When triclinic Al₂NiO₅ (space group No. 2) is calculated with r²SCAN+U, the atomic volume is 8.9 A^3/atom.

When orthorhombic Nb₇B₂ (space group No. 59) is calculated with DFT (r2SCAN), the magnetization M is 0.00 μB/atom.

When orthorhombic TaAg₂SbO₆ (space group No. 44) is calculated with the RPA on the volume (on r²SCAN's orbitals), the equilibrium volume V0 within the random phase approximation (RPA) is 13.82 A^3/atom.

When tetragonal CdBaPF (space group No. 129) is calculated with AFQMC on cohesion (with the RPA's size correction), the cohesive energy from auxiliary-field quantum Monte Carlo is 3.84 eV atom⁻¹ and the ratio of the correlation contribution to the total cohesive energy is 37 %.